DFT results

- Ru$_7$Co [P4/mmm, tetragonal], [001] axis strained uniaxially by -0.8%: r2SCAN meta-GGA mean atomic volume 13.1 Å³/atom
- Ti$_2$Nb$_2$Co$_5$Ni [P4/mmm, tetragonal]: DFT (PBE) mean atomic volume 13.2 Å³/atom
- InGa3N4 [P3m1]: DFT (PBEsol) mean atomic volume 12.3 Å³/atom
- Si5C4Ge [P3m1]: GFN1-xTB (tight binding) mean atomic volume 13.8 Å³/atom